Simulation summary

Calculations on the gas-phase dissociative ionization e⁻ + AlCpH2 → AlCpH⁺ + H + 2 e⁻ with r2SCAN-D4//ωB97X-D3(BJ) (remark: not checked against measurements) yield a thermochemical threshold energy at 0 K of 8.65 eV.

With DFT (PBEsol), we obtain for polar orthorhombic (Pca21) HfO2 with Al on 6.25% of the cation sites and V on 6.25% of the cation sites (stress-free, one quasi-random Hf28Al2V2O64 cell, single domain, axis 1 the long one and 3 along the polarization as counted from fluorite) (remark: not checked against measurements) an elastic constant C44 of 76 GPa, an elastic constant C55 of 37 GPa and an elastic constant C66 of 84 GPa.